We ran HSE06 hybrid DFT on indium arsenate [I41/amd] and found that its electron effective mass is 0.26 m₀.
When SrCuAlSi2 [I-4m2] is calculated with GGA-PBEsol, the ΔE_f is -0.37 eV/atom.